{"compound": "Si(100)-(2×1), with one Cl on each dimer atom", "system": "etch step (*Si)2(*SiCl)SiCl + Cl(g) → (*Si)(*SiCl)SiCl2 + *Si• (Cl• breaking the Si-Si back bond; biaxially strained by +2%), 1.23 nm² cell", "method": "transition-state theory on HSE06-D3(BJ)//r2SCAN+rVV10 with a CCSD(T) cluster correction", "remark": "this method missed its lab check on barriers; a barrierless path may exist; semilocal DFT tends to lower or remove radicals' barriers; the saddle may be that of another motion; without the halogen atom's spin-orbit coupling", "log10 of the reaction rate per free site (s⁻¹) from the gas at 1 Torr and 25 °C": 3.5, "log10 of the reaction rate per free site (s⁻¹) from the gas at 1 Torr and 250 °C": 3.7, "log10 of the reaction rate per free site (s⁻¹) from the gas at 1 Torr and 600 °C": 3.9}